First-principles data

1. CuCrO2 (cuprous chromite) in Cmcm, #63, external pressure of 6 GPa: PBEsol+DMFT largest long-lived d-shell local moment in the paramagnetic state 2.854 Bohr magnetons, largest instantaneous d-electron local moment 3.013 Bohr magnetons
2. SnGe3 in Cm: PET-OMat-S (machine-learned potential) highest phonon frequency at q = 0 for the cell used in the calculation 259.8 cm⁻¹
3. LuTiSbO6 in P312: r2SCAN (remark: without LO-TO splitting) highest phonon wavenumber at q = 0 (without LO–TO splitting) 692 cm⁻¹
4. Au2Ga2Te3Se in C2, #5: PBEsol bulk modulus 57 GPa